DFT results

a-Al2O3 between two Mo(110) contacts (6.2 extra O/nm²), C on O's site (0.9 Å outside the electrode's outer plane; nearest its centre are C at 0.0 Å, Al at 1.9 Å and Mo at 2.0 Å) in a stack / PBEsol on r2SCAN geometries (remark: atoms' shifts narrowly missed their lab check; one small model of the interface; the stack has a lower, rebuilt form; includes a wider rearrangement of the stack; atoms move off their sites) / change in initial-state Al 2p binding energy caused by the defect at one atom 3.7 Å from its centre -0.14 eV / initial-state Mo 3d BE shift due to the defect for the atom with the lower of 2 distinct values 3.9 Å from its center -0.38 eV / initial-state Mo 3d core-level shift (CLS) in binding energy due to the defect for a single atom at 3.9 Å from its centre (higher in value of 2 inequivalent sites there) 0.27 eV / change in initial-state Mo 3d binding energy caused by the defect at one atom 4.0 Å from its centre -0.38 eV
amorphous InGaZnO4 capped with amorphous Al2O3, O vacancy with added 2 Cl (charge 0; 0.9 Å into the amorphous InGaZnO4 from the interface; nearest its centre are Al at 1.3 Å, O at 1.3 Å and O at 1.9 Å) in a stack / PBEsol on HSE06 geometries (remark: atoms' shifts narrowly missed their lab check; one small model of the interface; includes a wider rearrangement of the stack) / change in initial-state Al 2p binding energy caused by the defect at one atom 1.3 Å from its centre 0.41 eV / change in initial-state O 1s binding energy caused by the defect at one atom 1.3 Å from its centre 0.13 eV / change in initial-state O 1s binding energy caused by the defect at one atom 1.9 Å from its centre 0.40 eV / change in initial-state Zn 2p binding energy caused by the defect at one atom 2.1 Å from its centre -0.07 eV / change in initial-state O 1s binding energy caused by the defect at one atom 2.6 Å from its centre 0.32 eV / change in initial-state Al 2p binding energy caused by the defect at one atom 3.0 Å from its centre 0.23 eV
Al2O3 on Si(001), Si dangling bond (backed by two Si and one O) (charge 0; spin moment 1 μB; 0.6 Å into the Si from the interface; nearest its centre are Si at 0.0 Å, O at 1.7 Å and Si at 2.3 Å) in a stack / PBEsol on HSE06 geometries (remark: atoms' shifts narrowly missed their lab check; one small model of the interface) / change in initial-state Al 2p binding energy caused by the defect at one atom 3.4 Å from its centre 0.01 eV / change in initial-state O 1s binding energy caused by the defect at one atom 3.4 Å from its centre -0.04 eV / defect-induced initial-state Si 2p binding-energy shift averaged over 2 atoms 3.6 Å from the defect center 0.03 eV / change in initial-state O 1s binding energy caused by the defect at one atom 3.7 Å from its centre -0.02 eV / change in initial-state Si 2p binding energy caused by the defect at one atom 3.8 Å from its centre 0.00 eV / change in initial-state O 1s binding energy caused by the defect at one atom 3.8 Å from its centre 0.05 eV
amorphous SiO2 capped with amorphous Al2O3, O vacancy (charge +1; spin moment 1 μB; 2.6 Å into the amorphous Al2O3 from the interface; nearest its centre are Al at 1.8 Å, O at 2.0 Å and O at 2.3 Å) in a stack / PBEsol on HSE06 geometries (remark: atoms' shifts narrowly missed their lab check; one small model of the interface) / change in initial-state Al 2p binding energy caused by the defect at one atom 1.8 Å from its centre 0.50 eV / change in initial-state O 1s binding energy caused by the defect at one atom 2.0 Å from its centre 1.00 eV / change in initial-state O 1s binding energy caused by the defect at one atom 2.3 Å from its centre 0.92 eV / change in initial-state Al 2p binding energy caused by the defect at one atom 2.4 Å from its centre 0.48 eV / change in initial-state O 1s binding energy caused by the defect at one atom 2.6 Å from its centre 0.42 eV / change in initial-state O 1s binding energy caused by the defect at one atom 2.8 Å from its centre 0.68 eV